Calculated properties

bare amorphous Al2O3, reaction Ru(dmbd)(CO)3 → Ru(dmbd)(CO)2* + CO (Ru(dmbd)(CO)3 = tricarbonyl(2,3-dimethylbutadiene)ruthenium), 1.11 nm² cell by HSE06-D3(BJ)//r2SCAN+rVV10 (remark: not checked against measurements; one patch of a glass that a learned potential made) → reaction energy to the adsorbed products, relative to the separated reactants -0.25 eV, reaction energy from the separated reactants to the separated products 0.03 eV, E_des of the gaseous product 0.28 eV
bare noncrystalline HfO2, reaction [C6H6N]* + Ru(tmm)(CO)3 → [C6H6N]Ru(tmm)(CO)2* + CO (Ru(tmm)(CO)3 = tricarbonyl(trimethylenemethane)ruthenium) at a full inhibitor layer of aniline (bound by aniline → C6H6N* + H*; 1.7 per nm²), less one molecule per cell,, A = 1.19 nm² per cell by ωB97M-V//r2SCAN+rVV10 (remark: not checked against measurements; one patch of a glass that a learned potential made; the reference layer relaxed to a lower form) → reaction energy to the adsorbed products, relative to the separated reactants -0.50 eV, reaction energy from the separated reactants to the separated products -0.25 eV